With r²SCAN, we obtain for CuIr2Ta in I4/mmm a lowest optical phonon at the zone centre (negative if imaginary) of 136.9 cm⁻¹. With LDA (VWN), we obtain for GaCuNi2 in P4/mmm a density of states within about 0.2 eV of the Fermi level of 0.291 states/eV per atom. Calculations on PdVGeSi in Pmn21 with PBEsol+DMFT yield a largest lasting moment of a d shell in the paramagnet of 0.753 μB, a largest instantaneous moment of a d shell of 2.044 μB and a mass enhancement of the quasiparticles of 1.599. Calculations on PbCO2Cl in C2/m (+1% biaxial strain in the (010) plane) with MN15 yield a theoretical smallest direct gap of 6.225 eV. With SOGGA, we obtain for AlGaRu2 in Fm-3m (remark: without LO-TO splitting) a highest zone-center phonon of 333 cm⁻¹. Calculations on W5NbTa4 in P4/mmm with r2SCAN+SOC yield a density of states within about 0.2 eV of the Fermi level of 0.698 states/eV per atom. Calculations on GaAl2BSb4 in P3m1 with optB88-vdW yield a density of states within about 0.2 eV of the Fermi level of 0.043 states/eV per atom. With TM, we obtain for Zn3Pd2Sc3 in P-62m a density of states within about 0.2 eV of the Fermi level of 0.633 states/eV per atom.